DFT results

We ran vdW-DF-C09 on a two-dimensional crystal of CrPCl (two monolayers in the same orientation, phosphorus above chlorine) and found that its largest local magnetic moment (spin contribution) is 2.443 μ_B.
When Mg2ZnCdTe4 (space group P-4m2) (SL with (m, n) = (2, 2)) is calculated with PBEsol, the average electron effective mass is 0.12 mₑ.